Simulation summary

trigonal Ba6NiPt [#163] / DFT-PBEsol / D(E) averaged from about 0.4 eV below to about 0.4 eV above EF 0.849 states/eV per atom / VRH shear modulus G 9.09 GPa / Hill-averaged Young's modulus 22.73 GPa / elastic modulus C11 25.95 GPa / elastic modulus C12 8.59 GPa / elastic modulus C13 9.01 GPa
Cl4OOsTl, two-dimensional (2D) nanosheet / HSE12s+SOC / E_vac − EF 7.06 eV